Calculated properties

tantalum niobium telluride (Ta4NbTe4) (space group I4/m) was studied in HSE06 hybrid DFT (remark: doubtful: the cell and its end members may not have kept one structure), where its energy of mixing from Nb5Te4 and Ta5Te4 in the I4/m structure equals 23.32 meV/atom.
Within HSE06 hybrid DFT, tantalum niobium telluride (Ta3Nb2Te4) (space group Cm) (remark: doubtful: the cell and its end members may not have kept one structure) is found to have an energy of mixing from Nb5Te4 and Ta5Te4 in the I4/m structure of 15.53 meV/atom.